Simulation summary

compound	space group	method	V/N [Å³ per atom]
CuTaSe3	Amm2, No. 38	DFT (PBEsol)	20.0
SrSiCO	P3m1, No. 156	DFT (LDA)	16.6